Calculated properties

La-Au-Sn compound La$_{2}$Au$_{15}$Sn$_{2}$ in R$\bar{3}$m, rhombohedral by DFT-r2SCAN -> DOS at E$_{F}$ 0.44 per eV per atom
Au-Zn-Ga compound AuZn$_{6}$Ga$_{2}$ in Immm, orthorhombic by DFT-r2SCAN -> DOS at E$_{F}$ 0.29 per eV per atom
gold indium tin antimonide Au$_{4}$InSnSb$_{2}$ in I4/mmm, tetragonal by DFT-r2SCAN -> DOS at E$_{F}$ 0.40 per eV per atom
AuZn2Ga in P21/m by DFT-r2SCAN -> DOS at E$_{F}$ 0.25 per eV per atom